First-principles data

Task: estimate the PET-OMAD-S (machine-learned potential) result for B2 nickel monoaluminide (No. 221) (strained +4.5% in shear between [110] and [001]).
Answer: E_strained − E_unstrained 8.478 meV atom⁻¹ and shearing stress 5.152 GPa

Task: estimate the GFN1-xTB (tight binding) result for Sn2GeSi7 (No. 44) (strained +1.5% in shear between [001] and [100]).
Answer: E_strained − E_unstrained 0.610 meV atom⁻¹ and shearing stress 0.554 GPa

Task: estimate the PBE+D3(BJ) result for Hg3S2Se (No. 5) (biaxially strained by -1% in the (001) plane).
Answer: E_strained − E_unstrained 0.634 meV atom⁻¹ and average in-plane stress (σ_xx + σ_yy)/2 (tensile > 0) -0.394 GPa

Task: estimate the MACE-MPA-0 (machine-learned potential) result for KNaTaNbO6 (Pmmm) (-2.4% biaxial strain in the (100) plane).
Answer: E_strained − E_unstrained 21.33 meV atom⁻¹ and average in-plane stress (σ_xx + σ_yy)/2 (tensile > 0) -11.64 GPa

Task: estimate the SCC-DFTB (tight binding) result for Si (silicon) (No. 206) (biaxially strained by +3% in the (001) plane, cell otherwise fixed).
Answer: E_strained − E_unstrained 24.31 meV atom⁻¹ and average in-plane stress (σ_xx + σ_yy)/2 (tensile > 0) 6.570 GPa

Task: estimate the DFT (LDA) result for a sheet of BiSbSe3 (+2.4% biaxial strain in its plane).
Answer: E_strained − E_unstrained 9.257 meV atom⁻¹ and average in-plane stress σ_2D (+ tensile, − compressive) 2.070 N/m

Q: What does revPBE give for rutile (titanium dioxide) (uniaxial strain ε = -1% along [100])?
A: The E_strained − E_unstrained is 0.451 meV atom⁻¹ and the uniaxial tensile stress (negative in compression) is -1.314 GPa.

Q: What does optB86b-vdW give for an atomically thin sheet of MoWTe4 (both in-plane lattice constants changed by +1%)?
A: The E_strained − E_unstrained is 2.328 meV atom⁻¹ and the average in-plane stress σ_2D (+ tensile, − compressive) is 1.048 N/m.